Calculated properties

compound  case  theory  remark  result
amorphous In-Ga oxide (In:Ga = 1:1)  O atom (bonded to 1 In and 2 Ga; 3.74 Å from the defect) at interstitial H (charge -1; as a hydroxyl; nearest metals Ga at 2.5 Å, Ga at 2.5 Å, Ga at 2.5 Å, In at 2.5 Å and Ga at 3.1 Å)  DFT-r2SCAN  such values missed their lab check; a learned potential made the glass; metals trap two of the electrons, and in HSE06 such forms are almost never as stable as charge +1; includes a lasting rearrangement of the glass  ¹⁷O NMR quadrupolar coupling parameter C_Q 5.98 MHz; η (EFG) 0.54
underdense amorphous InGaZnO4 of density 5.24 g/cm³  O atom (bonded to 1 In, 1 Ga and 2 Zn; 2.70 Å from the defect) at an O vacancy (charge +2; the missing O was bonded to 1 In, 1 Ga and 2 Zn; nearest metals In at 2.3 Å, Zn at 2.4 Å, Zn at 2.5 Å, Ga at 2.8 Å and Zn at 3.4 Å)  HSE06 on r2SCAN geometries  such values missed their lab check; a learned potential made the glass  ¹⁷O NMR quadrupolar coupling parameter C_Q 4.57 MHz
amorphous In-Ga-Zn oxide (In:Ga:Zn = 2:2:1)  O atom (bonded to 2 In and 1 Ga at 1.90 to 2.14 Å), defect-free, quenched sample 8  LAK on r2SCAN geometries  such values missed their lab check; a learned potential made the glass  ¹⁷O NMR quadrupolar coupling parameter C_Q 5.74 MHz
amorphous In-Ga-Zn oxide (In:Ga:Zn = 10:1:1)  O atom (bonded to 3 In; 3.31 Å from the defect) at an O vacancy holding two H (charge +2; as one H on metal and a hydroxyl; the missing O was bonded to 3 In; nearest metals In at 1.8 Å, In at 2.3 Å, In at 2.3 Å, In at 3.2 Å and In at 3.6 Å)  LAK on r2SCAN geometries  such values missed their lab check; a learned potential made the glass  ¹⁷O NMR quadrupolar coupling parameter C_Q 4.27 MHz
a-InGaZnO (In:Ga:Zn = 1:1:2)  O atom (bonded to 1 Ga and 3 Zn; 3.42 Å from the defect) at interstitial H (charge -1; as a hydroxyl; nearest metals Zn at 2.3 Å, Zn at 2.4 Å, In at 2.5 Å, Zn at 2.8 Å and Zn at 3.1 Å)  HSE06 on r2SCAN geometries  such values missed their lab check; a learned potential made the glass; metals trap two of the electrons, and in HSE06 such forms are almost never as stable as charge +1  ¹⁷O NMR quadrupolar coupling parameter C_Q 2.17 MHz
amorphous indium zinc oxide with an atomic In:Zn ratio of 1:5  O atom (bonded to 4 Zn at 1.94 to 2.24 Å), pristine, quenched model 2  r2SCAN with semicore states  such values missed their lab check; a learned potential made the glass  ¹⁷O NMR quadrupolar coupling parameter C_Q 2.96 MHz
amorphous indium gallium oxide with an atomic In:Ga ratio of 3:1  O atom (bonded to 3 In; 2.67 Å from the defect) at an O vacancy holding one H (charge +1; as H on metal; the missing O was bonded to 3 In and 1 Ga; nearest metals Ga at 1.8 Å, In at 2.3 Å, In at 2.4 Å, In at 2.8 Å and In at 3.7 Å)  HSE06 on r2SCAN geometries  such values missed their lab check; a learned potential made the glass  ¹⁷O NMR quadrupolar coupling parameter C_Q 5.65 MHz
a-In2O3  O atom (bonded to 4 In; 3.33 Å from the defect) at interstitial H (charge -1; as H on metal; nearest metals In at 1.7 Å, In at 2.0 Å, In at 3.0 Å, In at 3.1 Å and In at 3.1 Å)  DFT-r2SCAN  such values missed their lab check; a learned potential made the glass; usually not the lowest form at this charge; includes a lasting rearrangement of the glass  ¹⁷O NMR quadrupolar coupling parameter C_Q -3.57 MHz; η (EFG) 0.63